With PBEsol on HSE06 geometries, we obtain for the Zn-Ga pair (Zn_Ga–Ga_Zn) in InGaZnO4 (P2/m, no. 10) (Ga and Zn ordered in rows, charge +1, spin 1/2, about C1 symmetry, nucleus: Zn with 4 O at 1.95 to 2.04 Å, 2.04 Å from the atom with the most spin) a CQ(⁶⁷Zn) of 10.7 MHz and a net unpaired spin inside the atomic Voronoi polyhedron of 0.013 electrons.

With PBEsol on HSE06 geometries, we obtain for Zn-site Sn (Sn_Zn) in ZnO (charge +1, spin 1/2, about C3v symmetry, nucleus: Zn with 4 O at 1.94 to 2.05 Å, 3.29 Å from the atom with the most spin, mean of 3 alike) (remark: probably depends on the cell's size) a CQ(⁶⁷Zn) of 18.0 MHz and a net unpaired spin inside the atomic Voronoi polyhedron of 0.008 electrons.